adsorbed AlH2(Me-amd) on the mixed Al/Ni-terminated NiAl(110) surface, Me-amd: N,N'-dimethylacetamidinate
functional: rev-vdW-DF2
minimum bond length from adsorbed-species aluminum to surface nickel: 2.38 Å
d_min(Al_ads-Al_surf): 2.90 Å
minimum bond length from adsorbed-species hydrogen to surface nickel: 1.54 Å
d_Al–N of the adsorbed species: 1.93 Å
r_max(C–N), adsorbate-internal bonds: 1.45 Å
d_Al–C of the adsorbed species: 2.35 Å

zinc-blende SiC, pair made of a B atom occupying a Si lattice site and a B atom occupying a Si lattice site, charge-state-specific ground-state geometry
functional: HSE06
remark: not checked against measurements
P_min (q = 0), lowest principal value of the elastic dipole tensor Pij (P > 0 for expansion): -21.1 eV
second-largest principal component of the elastic dipole tensor for charge state 0 (positive if the defect expands the lattice): -16.7 eV
largest principal value of the elastic dipole tensor in charge state 0 (positive for lattice expansion): -4.9 eV

O diffusion along the Σ9 (221)[1-10] symmetric tilt grain boundary in fcc Rh
functional: PBEsol
remark: the same calculation in r2SCAN missed its lab check
O_i migration barrier, [1-10] direction: 0.18 eV
O_i migration barrier, [11-4] direction: 1.74 eV

Si-O bond breaking by HF(aq) in SiO2 modeled as a Si(OSiH3)2(OH)-OSiH3 cluster, 3 extra explicit H2O, [etchant] = 1 M, associative pathway
functional: PBE0-D3(BJ)/SMD//B3LYP-D4
remark: this method missed its lab check; the change with temperature is unreliable
base-10 logarithm of the per-bond Eyring rate in s⁻¹ at 80 °C and an etchant concentration of 1 mol L⁻¹: 1.8

non-polar orthorhombic (Pbcn) HfO2 with uncompensated vacancies on 4.69% of the O sites, no external stress, supercell composition Hf32O61
functional: r2SCAN+rVV10
average QTAIM atomic charge of Hf: 2.62 e
average QTAIM atomic charge of O: -1.37 e

one oxygen atom incorporated on the cobalt sublattice of CoSi at 0.1 Å below the Co/Si-terminated (100) face, oxygen relaxes away from the ideal site
functional: r2SCAN+rVV10 on rescaled rev-vdW-DF2 geometries
remark: the same calculation in rev-vdW-DF2 missed its lab check on pure metals; the slab may have a lower magnetic state
solute segregation energy (zero at the corresponding site 4.3 Å deep, negative where this site is more stable): -3.33 eV

gaseous trimethoxy(propyl)silane (Si(nPr)(OMe)3), O atom (bonded to C and Si; one of 3 alike), free gas-phase molecule
functional: r2SCAN on r2SCAN+rVV10 geometries
initial-state Bader charge of O (no core hole): -1.39 e
Bader atomic charge q(O) in the core-hole final state, hole charge counted: -0.77 e
peak-to-peak variation of the initial-state oxygen 1s shift among like atoms: 0.09 eV

an O vacancy holding one H in amorphous In-Zn oxide (In:Zn = 1:5), 17 sampled sites that can trap electrons, Fermi level at the conduction band minimum
functional: HISS
remark: a learned potential made the glass; not checked against measurements
sites stable in the +1 charge state, as a share of all sites: 94 %
sites stable in the -1 charge state, as a share of all sites: 6 %

one Co atom on a substrate-free GaS single layer with an isolated S vacancy in the uppermost S plane
functional: HSE06+rVV10 on r2SCAN+rVV10 geometries
remark: not checked against measurements; a trap on the path costs more to leave; from below, a trap on the path costs more to leave; leaving the opening costs more
top-to-bottom penetration barrier (Eb) from the as-landed adsorbed state: 1.45 eV
activation energy for passing through the sheet from below, starting from the landing site: 0.76 eV

two-atom system of uncharged H and Ga in free space, lowest state identified, spin-unrestricted SCF
functional: scalar-relativistic r2SCAN
N↑ − N↓ at 0.05 Å separation: 2
N↑ − N↓ at 0.07 Å separation: 2
N↑ − N↓ at 0.1 Å separation: 2
N↑ − N↓ at 0.125 Å separation: 2
N↑ − N↓ at 0.15 Å separation: 2
N↑ − N↓ at 0.2 Å separation: 2

otherwise H-terminated Si(110), band of the symmetric Si-H stretch of SiH3 bonded to Ge (2 modes per cell) at the reacting site after the step Si2H6(g) → SiH3* + SiH3* (at two bonded surface atoms (bare Ge and bare Ge)), supercell cross-section 1.3 nm²
functional: rev-vdW-DF2
remark: not checked against measurements; the product may have lower forms
infrared intensity I⊥ (per cell, field perpendicular to the surface plane): 47 km/mol

the gas-phase silylation NbF5 + SiHCl3 → Nb(SiCl3)F4 + HF
functional: ωB97X-D3(BJ)
reaction entropy ΔSr (298 K, 1 bar): -10.7 J/(mol K)
vibrational zero-point term in ΔrH: -2.5 kJ/mol

SiO2 on GaN(1-100), Si atom (bonded to 3 O at 1.59 to 1.63 Å and 1 N at 1.77 Å; 0.8 Å into the amorphous SiO2 from the interface) in a stack
functional: PBEsol ΔSCF on HSE06 geometries
remark: atoms' shifts narrowly missed their lab check; one small model of the interface; the frozen core made Si's shifts 12% too large in test molecules
Si 2p BE shift (reference: mean peak position inside the amorphous SiO2 film): -0.68 eV
initial-state Si 2p CLS (vs. a-SiO2 interior average): -0.11 eV
final-state screening component of the Si 2p XPS shift from the mean line in the bulk-like region of the amorphous SiO2: -0.57 eV

gaseous Pt(CO)2(PF3), name: dicarbonyl(trifluorophosphine)platinum
functional: binary-encounter-Bethe (BEB) theory on Hartree-Fock orbitals with an ωB97M-V threshold
remark: not checked against measurements; Hartree-Fock's electronic state may differ from DFT's
total electron-impact ionization cross section Q_ion(10 eV): 0.0852 Å²
total electron-impact ionization cross section Q_ion(12 eV): 0.493 Å²
total electron-impact ionization cross section Q_ion(15 eV): 1.58 Å²
total electron-impact ionization cross section Q_ion(20 eV): 3.56 Å²
total electron-impact ionization cross section Q_ion(30 eV): 8.20 Å²
total electron-impact ionization cross section Q_ion(50 eV): 13.0 Å²

gas-phase reaction YCp3(OH2) → YCp3 + H2O
functional: a collision-limit estimate on PBE0-D3(BJ)
remark: not checked against measurements
log10 of an upper bound on the high-pressure rate constant in s⁻¹ at 200 °C: 10.9
log10 of an upper bound on the high-pressure rate constant in s⁻¹ at 300 °C: 11.8
log10 of an upper bound on the high-pressure rate constant in s⁻¹ at 400 °C: 12.3

a-InGaZnO4 model prepared by cooling at 3 K/ps, O atom (neighbours Zn at 1.97 Å (which has 4 O), In at 2.17 Å (6 O), Zn at 2.22 Å (5 O), In at 2.26 Å (6 O); 2.48 Å from the defect) with the most spin in its sphere at interstitial H (charge 0; as H on metal; nearest metals Zn at 1.7 Å, Zn at 1.8 Å, Ga at 2.9 Å, Zn at 3.4 Å and Zn at 3.5 Å)
functional: HSE06 on r2SCAN geometries
remark: a learned potential made the glass; this form is never the stable one in HSE06
isotropic ¹⁷O hyperfine constant a_iso: -28.0 MHz
principal value of A(¹⁷O) with the smallest magnitude: 12.0 MHz
¹⁷O hyperfine coupling Ayy (intermediate-magnitude principal value): 13.0 MHz
principal ¹⁷O hyperfine coupling constant of largest magnitude: -111 MHz

interstitial Zn in amorphous InGaZnO4, εF = Eg/2, referenced to the VBM
functional: r²SCAN
remark: not checked against measurements; a learned potential made the glass
thermodynamically stable charge state: 2 e

ZrO2/SiO2 on Si(001), O atom (bonded to 2 Si at 1.61 to 1.64 Å with an angle of 125°; 2.3 Å into the amorphous SiO2 from the SiO2/ZrO2 interface nearest the channel's lower face) in a stack
functional: HSE06 ΔSCF
remark: atoms' shifts narrowly missed their lab check; one small model of the interface
O 1s core-level shift (CLS) from the average BE inside the amorphous SiO2 covering the channel's upper face: -0.20 eV

gaseous CoF(CO)3⁺, cation of: tricarbonylfluorocobalt
functional: ωB97M-V//ωB97X-D3(BJ)
remark: a ground state's spin is unsure
multiplicity of the electronic ground state: 4

gas-phase reaction Ag(OtBu) → Ag + OtBu
functional: PBE0-D3(BJ)
Ag-L bond length in the reactant (L = leaving ligand, bound through O): 2.029 Å
total Wiberg-Mayer bond order to the leaving ligand: 0.64
relaxed bond force constant k_relaxed for the bond that dissociates: 191 N/m
net charge on the dissociating ligand in the undissociated reactant from Bader analysis: -0.55 e
De (frozen fragment geometries): 176 kJ/mol

hydroxylated (101) face of α-cristobalite (SiO2) bearing 4.9 Q³ silanols per nm², etch step (*O)3SiF + MeOH(g) → (*O)2SiF(OCH3) + *OH (MeOH breaking the Si-O back bond), supercell cross-section 1.63 nm²
functional: transition-state theory on HSE06-D3(BJ)//r2SCAN+rVV10 with a ωB97M-V cluster correction
remark: r2SCAN+rVV10 missed its lab check on barriers; a higher saddle may lie on the way
decadic logarithm of the barrier-crossing frequency per vacant site in s⁻¹ from the gas at 1 Torr and 250 °C: -7.4
decadic logarithm of the barrier-crossing frequency per vacant site in s⁻¹ from the gas at 1 Torr and 600 °C: -3.7
log10 of the forward rate constant (s⁻¹) at 25 °C, starting from the adsorbed reactant: -14.1
log10 of the forward rate constant (s⁻¹) at 250 °C, starting from the adsorbed reactant: -2.8
log10 of the forward rate constant (s⁻¹) at 600 °C, starting from the adsorbed reactant: 3.1

fluorinated monoclinic HfO2(-111) at a coverage of 18.3 F nm⁻², one impact of a neutral 25 eV Ar atom, incident along the normal, aimed at a point 0.1 Å from the highest atom, which is F, on a line that passes 0.08 Å from F 1.8 Å above the top and 0.69 Å from Hf at the top, slab at 0 K, depths below the host's highest atom, negative above it
functional: r2SCAN molecular dynamics
remark: one trajectory, not a mean
projectile depth in the 97.9 fs snapshot: -3.33 Å

amorphous Ga-Zn oxide (Ga:Zn = 1:5), O atom (of a hydroxyl; neighbours Zn at 2.00 Å (which has 4 O), Zn at 2.11 Å (4 O), Zn at 2.14 Å (4 O); H at 0.972 Å; 0.97 Å from the defect) at interstitial H (charge +1; as a hydroxyl; nearest metals Zn at 2.4 Å, Zn at 2.5 Å, Zn at 2.5 Å, Zn at 2.6 Å and Zn at 2.6 Å)
functional: r²SCAN
remark: such values missed their lab check; a learned potential made the glass
C_Q (e²qQ/h) of ¹⁷O: -6.54 MHz
asymmetry parameter η of the electric field gradient tensor: 0.12

MeSO3H adsorbed on bare Cu(111), intact molecule, surface coverage 1.14 nm^-2
functional: vdW-DF2
remark: the same calculation in r2SCAN+rVV10 missed its lab check
electronic adsorption energy ΔE_ads, exothermic negative: -0.41 eV